Compound & Space group & System & Theory & Remark & Thermopower at 600 K for a doping level of 1e+18 cm⁻³ [uV/K] & Thermopower at 600 K for a doping level of 1e+19 cm⁻³ [uV/K] & Thermopower at 600 K for a doping level of 1e+20 cm⁻³ [uV/K] & Thermopower at 600 K for a doping level of 1e+21 cm⁻³ [uV/K] \\
\hline
Na2AuBi & Cmcm, No. 63 & CB electrons & HSE06 with spin–orbit coupling & - & -199 & -302 & -137 & -54 \\
Na5H7Se4O18 & P-1, No. 2 & p-type transport & HSE06 with spin–orbit coupling & The holes are so heavy that they may hop rather than move in bands, which the calculation assumes & 801 & 602 & 403 & 199 \\
In2GeS4 & C2/m, No. 12 & CB electrons & HSE06 with spin–orbit coupling & - & -561 & -365 & -188 & -59 \\
Mg2Mo3O8 & P63mc & holes & HSE06 with spin–orbit coupling & The holes are so heavy that they may hop rather than move in bands, which the calculation assumes & 868 & 669 & 471 & 270 \\